Simulation summary

* gaseous Mo(allyl)(CO)2, name: (allyl)dicarbonylmolybdenum: ωB97X-D3(BJ) (remark: a ground state's spin is unsure) ZPE correction 2.365 eV